Formula & System & Functional & Remark & Potential energy U, with U = 0 for the slab at rest and the projectile infinitely far away [eV] \\
\hline
α-SiO$_{2}$(0001) (quartz) with 9.7 geminal Si–OH per nm² & one impact of a neutral 25 eV Ar atom, incidence along the surface normal, lateral distance 1.53 Å to an O at the top and 1.77 Å to a H 0.1 Å below the top, slab temperature 0 K, at peak projectile force & DFT (r2SCAN) & not checked against measurements; one trajectory, not a mean & 10.15 \\